Computed values

With GGA-PBEsol, we obtain for In<sub>4</sub>NSb<sub>3</sub> in Cm an average of the 4 shortest interatomic distances from the N site of 2.275 angstrom. With r²SCAN, we obtain for Ga<sub>6</sub>NSb<sub>5</sub> in Cm an average of the 4 shortest interatomic distances from the N site of 2.147 angstrom.